## CsCeS2 [R-3m, no. 166]
r2SCAN+rVV10 shifted to the HSE06 gap results
direct absorption edge (α = 1 μm⁻¹): 2.88 eV
theoretical blueshift of the absorption onset from the bandgap: 0.05 eV
direct absorption edge (α = 10 μm⁻¹): 5.25 eV
direct contribution to the absorption coefficient at 589 nm: 0.00 per μm
limiting efficiency of a 0.5-micrometre-thick solar cell based on the direct absorption spectrum: 5.2 %

## C11H14BrNO3 [P21, no. 4]
r2SCAN+rVV10 shifted to the HSE06 gap results
direct absorption edge (α = 1 μm⁻¹): 5.76 eV
theoretical blueshift of the absorption onset from the bandgap: 0.03 eV
direct absorption edge (α = 10 μm⁻¹): 5.76 eV
direct contribution to the absorption coefficient at 589 nm: 0.00 per μm
limiting efficiency of a 0.5-micrometre-thick solar cell based on the direct absorption spectrum: 0.0 %

## C12H22Cl2MgN10O6 [P-1, no. 2]
r2SCAN+rVV10 shifted to the HSE06 gap results
direct absorption edge (α = 1 μm⁻¹): 4.04 eV
theoretical blueshift of the absorption onset from the bandgap: 0.09 eV
direct absorption edge (α = 10 μm⁻¹): 4.13 eV
direct contribution to the absorption coefficient at 589 nm: 0.00 per μm
limiting efficiency of a 0.5-micrometre-thick solar cell based on the direct absorption spectrum: 0.0 %

## aragonite calcium carbonate
r2SCAN shifted to the HSE06 gap results
direct absorption edge (α = 1 μm⁻¹): 6.97 eV
theoretical blueshift of the absorption onset from the bandgap: 0.76 eV
direct absorption edge (α = 10 μm⁻¹): 8.32 eV
direct contribution to the absorption coefficient at 589 nm: 0.00 per μm
limiting efficiency of a 0.5-micrometre-thick solar cell based on the direct absorption spectrum: 0.0 %

## Ca2LaSbO6 [R-3, no. 148]
r2SCAN shifted to the HSE06 gap results
direct absorption edge (α = 1 μm⁻¹): 6.05 eV
theoretical blueshift of the absorption onset from the bandgap: 0.41 eV
direct absorption edge (α = 10 μm⁻¹): 6.22 eV
direct contribution to the absorption coefficient at 589 nm: 0.00 per μm
limiting efficiency of a 0.5-micrometre-thick solar cell based on the direct absorption spectrum: 0.0 %

## Rb2KPuO5 [Immm, no. 71]
r2SCAN shifted to the HSE06 gap results
direct absorption edge (α = 1 μm⁻¹): 3.41 eV
theoretical blueshift of the absorption onset from the bandgap: 0.19 eV
direct absorption edge (α = 10 μm⁻¹): 3.56 eV
direct contribution to the absorption coefficient at 589 nm: 0.00 per μm
limiting efficiency of a 0.5-micrometre-thick solar cell based on the direct absorption spectrum: 1.8 %

## LiPr(SO4)2 [P21/c]
r2SCAN shifted to the HSE06 gap results
remark: 4f levels left out
direct absorption edge (α = 1 μm⁻¹): 7.35 eV
theoretical blueshift of the absorption onset from the bandgap: 0.16 eV
direct absorption edge (α = 10 μm⁻¹): 7.86 eV
direct contribution to the absorption coefficient at 589 nm: 0.00 per μm
limiting efficiency of a 0.5-micrometre-thick solar cell based on the direct absorption spectrum: 0.0 %

## XeF4 [P21/c]
r2SCAN+rVV10 shifted to the HSE06 gap results
direct absorption edge (α = 1 μm⁻¹): 5.18 eV
theoretical blueshift of the absorption onset from the bandgap: 0.28 eV
direct absorption edge (α = 10 μm⁻¹): 5.50 eV
direct contribution to the absorption coefficient at 589 nm: 0.00 per μm
limiting efficiency of a 0.5-micrometre-thick solar cell based on the direct absorption spectrum: 0.0 %

## C16H12Cl2O2S [P-1, no. 2]
r2SCAN+rVV10 shifted to the HSE06 gap results
direct absorption edge (α = 1 μm⁻¹): 3.51 eV
theoretical blueshift of the absorption onset from the bandgap: 0.04 eV
direct absorption edge (α = 10 μm⁻¹): 3.52 eV
direct contribution to the absorption coefficient at 589 nm: 0.00 per μm
limiting efficiency of a 0.5-micrometre-thick solar cell based on the direct absorption spectrum: 1.2 %

## Pb(HF)2(AsF6)2 [P-1, no. 2]
r2SCAN+rVV10 shifted to the HSE06 gap results
direct absorption edge (α = 1 μm⁻¹): 7.35 eV
theoretical blueshift of the absorption onset from the bandgap: 0.03 eV
direct absorption edge (α = 10 μm⁻¹): 7.47 eV
direct contribution to the absorption coefficient at 589 nm: 0.00 per μm
limiting efficiency of a 0.5-micrometre-thick solar cell based on the direct absorption spectrum: 0.0 %

## BaTeO3 [P21/c]
r2SCAN shifted to the HSE06 gap results
direct absorption edge (α = 1 μm⁻¹): 5.22 eV
theoretical blueshift of the absorption onset from the bandgap: 0.05 eV
direct absorption edge (α = 10 μm⁻¹): 5.36 eV
direct contribution to the absorption coefficient at 589 nm: 0.00 per μm
limiting efficiency of a 0.5-micrometre-thick solar cell based on the direct absorption spectrum: 0.0 %

## C20H24CuN18O8 [P-1, no. 2]
r2SCAN+rVV10 shifted to the HSE06 gap results
direct absorption edge (α = 1 μm⁻¹): 5.82 eV
theoretical blueshift of the absorption onset from the bandgap: 2.08 eV
direct absorption edge (α = 10 μm⁻¹): 6.61 eV
direct contribution to the absorption coefficient at 589 nm: 0.00 per μm
limiting efficiency of a 0.5-micrometre-thick solar cell based on the direct absorption spectrum: 0.0 %